With r2SCAN+rVV10, we obtain for α-niobium dioxide (I4₁/a) a ΔEf of -2.8 eV/atom. Experiment gives it a formation enthalpy of -387.8 kcal/mol for Nb2O4 (298 K).